MoPt3 [P63/mmc] by PET-OMat-S (machine-learned potential) -> ΔH_f -0.2 eV atom⁻¹